Calculated properties

Q: What does DFT (LDA) give for a neutral As vacancy (site 3 of 7) in Ga4Al4As7Sb in Cm (32-atom cell) (remark: doubtful)?
A: The total spin moment ms of the cell is 0.001 Bohr magnetons and the maximum spin magnetic moment on a single atom is 0.000 Bohr magnetons.